CdInPSe [R3m, no. 160], -3% [0001] uniaxial strain by DFT-r2SCAN -> a 4.265 Å, cell length c 20.43 Å, calculated density 5.219 g/cm³, mean nearest-neighbour distance 2.554 Å, minimum first-shell distance around P 2.516 Å, longest P bond length in the first coordination shell 2.557 Å
H2InI5 [P1, no. 1] by r2SCAN+D3(BJ) -> a 5.924 Å, lattice parameter b 7.493 Å, cell length c 7.613 Å, calculated density 4.297 g/cm³, mean nearest-neighbour distance 2.119 Å, mean nearest-neighbour distance of I 2.165 Å
GaAl2As2Sb [I-4m2, no. 119], at 6 GPa by DFT-r2SCAN -> a 4.029 Å, cell length c 17.10 Å, calculated density 4.728 g/cm³, mean nearest-neighbour distance 2.444 Å, minimum first-shell distance around As 2.419 Å, longest As bond length in the first coordination shell 2.426 Å
SrCuAgGeS3Se [P1, no. 1], at 4 GPa by DFT-PBEsol -> a 5.870 Å, lattice parameter b 5.888 Å, cell length c 5.957 Å, calculated density 5.326 g/cm³, mean nearest-neighbour distance 2.369 Å, minimum first-shell distance around Cu 2.223 Å
TiCr5 [C2/m, no. 12], (010) plane strained biaxially by -0.8% by DFT-r2SCAN -> a 8.612 Å, lattice parameter b 4.098 Å, cell length c 4.945 Å, calculated density 7.149 g/cm³, mean nearest-neighbour distance 2.460 Å, minimum first-shell distance around Ti 2.472 Å
yttrium sulfofluoride (YSF) [P-6m2, no. 187] by DFT-r2SCAN -> a 3.902 Å, cell length c 3.836 Å, calculated density 4.594 g/cm³, mean nearest-neighbour distance 2.488 Å, average distance between S and its 12 nearest neighbours 2.959 Å; vs expt.: YSF (hexagonal β, P63/mmc): density = 3.93 g/cm³ (293 K, directly measured, not X-ray, direct density measurement)
Co2AlSi [P4/mmm, no. 123] by DFT-r2SCAN -> a 3.930 Å, cell length c 2.801 Å, calculated density 6.636 g/cm³, mean nearest-neighbour distance 2.413 Å
Zr2NbVN4 [P3m1] by DFT-r2SCAN -> a 3.035 Å, cell length c 10.85 Å, calculated density 7.331 g/cm³, mean nearest-neighbour distance 2.189 Å
Al4NPAs2 [P-42m, no. 111], (001) plane strained biaxially by -1% by DFT-HSE06 -> a 5.223 Å, cell length c 5.333 Å, calculated density 3.455 g/cm³, mean nearest-neighbour distance 2.142 Å, minimum first-shell distance around N 1.995 Å, longest N bond length in the first coordination shell 1.995 Å
BeGaAlTe4 [I-4, no. 82], (001) plane strained biaxially by +1.6% by DFT-HSE06 -> a 5.947 Å, cell length c 11.62 Å, calculated density 4.977 g/cm³, mean nearest-neighbour distance 2.528 Å, minimum first-shell distance around Te 2.482 Å, longest Te bond length in the first coordination shell 2.649 Å
Cd2GeSe4 [I-42m, no. 121] by DFT-r2SCAN -> a 6.166 Å, cell length c 10.57 Å, calculated density 5.067 g/cm³, mean nearest-neighbour distance 2.451 Å, average distance between Cd and its 4 nearest neighbours 2.659 Å
Sr3Bi2Se6 [R-3m, no. 166] by r2SCAN+rVV10 -> a 4.297 Å, cell length c 61.42 Å, calculated density 5.856 g/cm³, mean nearest-neighbour distance 3.010 Å